DFT results

With HSE06-D3(BJ)//r2SCAN+rVV10 with a CCSD(T) cluster correction, we obtain for the reaction C2H4(g) → C2H4* (addition to dangling bonds; one C atom bonds to each site) at the two atoms of one dimer (bare Si and bare Si) on otherwise H-covered Si(001)-2×1 (2.36 nm² cell) (remark: r2SCAN+rVV10 missed its lab check on barriers) a forward reaction barrier from the adsorbed state of 0.16 eV, a transition-state energy relative to the separated reactants of -0.34 eV and a reverse barrier of 1.94 eV.
With LAK on r2SCAN geometries, we obtain for a Zn atom (bonded to 4 O; 3.93 Å from the defect) at an O vacancy (charge +2; the missing O was bonded to 1 In, 1 Ga and 2 Zn; nearest metals Zn at 2.1 Å, Zn at 2.2 Å, In at 2.4 Å, Ga at 2.5 Å and In at 3.0 Å) in amorphous In-Ga-Zn-O (In:Ga:Zn = 2:1:3) (remark: such values missed their lab check; a learned potential made the glass; the sign means little, as η is near 1) a C_Q(⁶⁷Zn) of -8.8 MHz.
Calculations on an ordered monolayer of the amine C12H27N (R-NH2 → RNH2*, R = dodecyl) on (001) face of bare monoclinic HfO₂ (2.53 molecules per nm², 2 per cell) with rev-vdW-DF2 (remark: includes a rearrangement of the surface) yield a gauche defect count of the molecular tails of 0 per cell, a mean number of adsorbate–substrate bonds of 1 per molecule and an average N–Hf bond length (molecule–surface) of 2.33 Å.
Calculations on the etch step (*N)2SiF2 + HF(g) → (*N)SiF3 + *NH (HF breaking the Si-N back bond, with a neighbouring group of the surface as the proton's relay; once the site has reacted with 1 HF; the site also has a dative bond to *NH) on amorphous Si₃N₄ surface terminated with 4.3 NH₂ and 4.3 NH per nm² (at the Si that starts bonded to F at 1.64, F at 1.68, N at 1.86, N at 1.96 and N at 1.97 Å, whose 1.86 Å bond breaks, 1.16 nm² cell) with r2SCAN+rVV10 (remark: its edge-sharing tetrahedra may be unusually reactive; one patch of a glass that a learned potential made; one site of one small amorphous model; other bonds change too; the surface is metastable, as it has a lower form) yield a Δμ⊥ per cell (initial surface → adsorbed products, outward positive) of 0.25 e Å.
With transition-state theory on HSE06-D3(BJ)//r2SCAN+rVV10, we obtain for HfCl4 adsorbed on a full inhibitor layer of butylphosphonic acid (bound by BuPO3H2 + OH* → PC4H10O3* + H2O; 5.6 per nm²), less one molecule per cell, on Cu₂O(100) surface bearing 5.6 bridging OH groups per nm², representing the native oxide of copper (1.43 nm² cell) (remark: not checked against measurements; the adsorbed precursor has a lower state, perhaps behind a barrier; the reference layer relaxed to a lower form; with estimated vibrations) an Arrhenius parameter Ea of molecular desorption at 250 °C of 0.49 eV, a log10(k_des/s⁻¹) for molecular desorption at 150 °C of 10.6, a log10(k_des/s⁻¹) for molecular desorption at 250 °C of 11.8 and a log10(k_des/s⁻¹) for molecular desorption at 350 °C of 12.5.
Calculations on Al(CH₃)F₂(ads) → Al(CH₃)F(ads) + F(ads) on the Mo(321) surface with rev-vdW-DF2 yield a TS Al···F distance (bond cleavage) of 2.64 Å, a magnitude of the imaginary frequency at the transition state in the rigid-slab approximation of 100 1/cm, a net adsorbate charge at the transition state from Bader analysis of -0.56 e and an E_ZPE(TS) − E_ZPE(IS) of -0.02 eV.
With LAK, we obtain for interstitial O in an amorphous Al₂O₃ stack with Mo(110) electrodes on both sides and 6.2 extra O per nm² (6.2 Å from the electrode's outer plane at interface 1, in the amorphous Al2O3, 8.9×10¹³ per cm²) (remark: one site in one model; includes a wider rearrangement of the stack; a lone defect's would differ; only one void was searched; not checked against measurements) an E_f(EF,electrode) relative to molecular O₂ of -3.69 eV.
Calculations on an In atom (bonded to 5 O; 3.82 Å from the defect) at an O vacancy (charge +2; the missing O was bonded to 2 In and 1 Ga; nearest metals In at 1.9 Å, In at 2.5 Å, Ga at 2.7 Å, Ga at 3.4 Å and In at 3.8 Å) in underdense amorphous InGaZnO₄ of density 4.75 g/cm³ with r2SCAN meta-GGA (remark: such values missed their lab check, which had only other elements; a learned potential made the glass) yield a ¹¹⁵In quadrupole coupling C_Q (eQV_zz/h) of 72 MHz and an asymmetry parameter of the nuclear quadrupole interaction of 0.76.